Simulation summary

formula & system & theory & shortest bond length In-I [Å] & longest bond length In-I [Å] & bond length In-O (to the surface) [Å] & height above the adsorbate-free surface's top heavy atom [Å] \\
\hline
α-cristobalite SiO2(101) with 4.9 single silanols per nm² & In atom (bonded to 3 I, and to O of the surface) of intact adsorbed InI3, coverage 0.61 per nm² & r2SCAN+rVV10 & 2.66 & 2.69 & 2.26 & 2.1 \\